DFT results

Ni1 Ru1 (space group P4/mmm)
functional: HSE
frequency of the lowest Γ-point optical mode (negative values denote imaginary frequencies): 193.9 cm^-1

B3 C1 Hf2 (space group Imm2)
functional: r²SCAN
volume: 9.6 Å³ per atom

Pb2AlTaO6 (space group R-3)
functional: r²SCAN
ΔH_f: -2.47 eV per atom

Ag2WTe4 (space group I-42m)
functional: LDA
frequency of the lowest Γ-point optical mode (negative values denote imaginary frequencies): 45.30 cm^-1

Hf1 N2 Zn1 (space group P3m1)
functional: r²SCAN
ΔH_f: -1.17 eV per atom

Ni2 Pb1 Ti1 (space group Fm3̄m)
functional: GGA-PBEsol
volume: 14.4 Å³ per atom

Au4 Sb1 Sn1 (space group C2/m)
functional: OFR2
density of states N(E) averaged over approximately E_F ± 0.2 eV: 0.413 states/eV per atom

As1 Cl1 F4 Fr2 O1 (space group I4mm)
functional: GGA-PBEsol
electron effective mass m*: 0.94 m₀